Simulation summary

compound & space group & method & E$_{b}$^BSE (lowest singlet exciton) [eV] & energy of the first non-dark singlet exciton relative to the lowest singlet [meV] & singlet–triplet exchange splitting of the lowest exciton [meV] \\
\hline
Li$_{6}$TlSn$_{8}$Br$_{24}$ & C2, no. 5 & the Bethe-Salpeter equation (on r2SCAN's bands) & 0.449 & 78 & 23.4 \\
H$_{3}$P$_{7}$O$_{9}$ & P1, no. 1 & the Bethe-Salpeter equation (on r2SCAN's bands) & 2.479 & 516 & 587.3 \\